Computed values

Na2Ag2SeTe (#187) by HSE06 hybrid DFT -> conduction-band effective mass 0.10 m0
KN3 (potassium azide) (#166) by mBEEF -> conduction-band effective mass 0.98 m0
NaLiNb2S4 (#164) by optB88-vdW -> conduction-band effective mass 0.61 m0
Ca2SiGe3O10 (#2) by DFT (PBEsol) -> conduction-band effective mass 0.36 m0
Zn2Cl3Br (#25) by DFT-LDA -> conduction-band effective mass 0.31 m0
SrGa2S2Se2 (#66) by r2SCAN meta-GGA -> conduction-band effective mass 0.43 m0
Al2AsSb (#115) by HSE06 hybrid DFT -> conduction-band effective mass 0.18 m0
CsYHgBr6 (#149) by r2SCAN+D3(BJ) -> conduction-band effective mass 0.78 m0
Hf3Sn2SSe9 (#156) by rVV10 -> conduction-band effective mass 0.44 m0
K3Ta2SbO9 (#164) by BLYP -> conduction-band effective mass 0.83 m0
Pb3Hf2SnO9 (P3m1) by DFT (PBEsol) -> conduction-band effective mass 0.35 m0
AlHfNbO6 (#163) by r2SCAN meta-GGA -> conduction-band effective mass 1.14 m0
Zn5S2SeTe2 (I-4m2) by r2SCAN meta-GGA -> conduction-band effective mass 0.15 m0
KCuAgBiCl6 (#146) by r2SCAN meta-GGA -> conduction-band effective mass 0.94 m0
SnGeSSe (#31) by rVV10 (remark: doubtful) -> conduction-band effective mass 0.29 m0
K3CdH5 (I4/mcm) by mBEEF -> conduction-band effective mass 0.64 m0
CaMg5P4 (#164) by HSE06 hybrid DFT -> conduction-band effective mass 0.39 m0
Al4Se3S (#8) by HSE06+D3(BJ) (remark: doubtful) -> conduction-band effective mass 0.42 m0
Cu2HgIn2S5 (Cm) by HSE06 hybrid DFT -> conduction-band effective mass 0.13 m0
KLi2LaP2 (#164) by DFT (PBEsol) -> conduction-band effective mass 0.94 m0
Mg2LaTaO6 (#148) by r2SCAN meta-GGA (remark: doubtful) -> conduction-band effective mass 1.26 m0
BeZn3S2TeSe (#38) by EV93 -> conduction-band effective mass 0.23 m0
CaAg2GeS4 (#23) by MS0 -> conduction-band effective mass 0.30 m0
B2NP (#31) by DFT-LDA (remark: doubtful) -> conduction-band effective mass 0.67 m0